We ran GGA-PBE on a (10-10) surface slab of Ru (t ≈ 9 Å, outermost Ru atoms replaced with Co) and found that its electron work function is 4.80 eV.

When ordered Ge0.5Si0.5O2(010) (Cmmm, orthorhombic) (thickness t = 9.3 Å) is calculated with PBE+D3 (remark: doubtful: it includes the strain energy of another functional's geometry), the surface formation energy is 1.30 J/m².

When MoWTa(100) (I4mm, tetragonal) (thickness t = 7.9 Å) is calculated with GGA-PBEsol, the density of electronic states g(E) within roughly 0.2 eV on either side of the Fermi level is 1.087 states/eV per atom.

We ran PET-OMat-S+D3(BJ) (machine-learned potential) on a C substitutional on N (CN) (site 2 of 6) in ordered Ga0.5Al0.5N (Cm, monoclinic) (1 in every 12 substituted) and found that its substitution energy E_sub is 3.89 eV.